We ran HSE06 hybrid DFT on ordered In$_{0.75}$Ga$_{0.25}$N (space group Cm, monoclinic) (remark: doubtful: it includes the strain energy of another functional's geometry) and found that its energy of mixing ΔE$_{mix}$ (reference states: InN and GaN, both in space group P63mc) is 47.51 meV per atom.